Computed values

| crystal | system | functional | remark | result |
|---|---|---|---|---|
| trigonal lithium niobate | Ti interstitial | r²SCAN | the spin is unsure; a lower state may be missing | number of unpaired electrons (q = +3) 1; number of unpaired electrons (q = +2) 0.0 |
| beta-silicon nitride | pair made of a N vacancy defect and a Ge-on-Si substitution, N site with 3 Si ligands, mean bond length 1.74 Å, net spin moment 1 μB when the charge is -2 and 0 μB when it is -3, metastable geometry at charge -2 | r²SCAN | it has rearranged away from the named sites; such energies were too low in their lab check | Eem^vert (e⁻ capture, initial q = -2) 0.44 eV; vertical excitation energy from the defect level to the CBM, initial charge state -3 2.49 eV; vertical emission energy for radiative capture of a hole by the defect in charge state -3 2.49 eV; E_abs for hole photoemission to the valence band from q = -2 (vertical) 4.55 eV |
| c-C(CC)CHCHCHCH/Mo(110) | - | rev-vdW-DF2 | this method missed its lab check | ΔEf [CH4(g)/H2(g) reference] 5.76 eV |
| CH3C(a) → CH3(a) + C(a) on TiAl(110) (γ phase, Al-terminated) | - | harmonic transition-state theory on r2SCAN+rVV10//rev-vdW-DF2 | the same calculation in rev-vdW-DF2 missed its lab check on barriers; a lower minimum than the products' lies just after the saddle; the slab's lower magnetic state isn't used | log₁₀(k_−1/s⁻¹), reverse step, per site with θ = 1 for each reacting adsorbate, T = 300 °C 3.2 |